At the GGA-PBEsol level, La4Pt2Au (#122) shows a calculated band-gap energy of 0.0 eV.

According to r²SCAN+rVV10, MgZrNi2Bi2 (#31) has a magnetic moment of 0.0 μB/atom.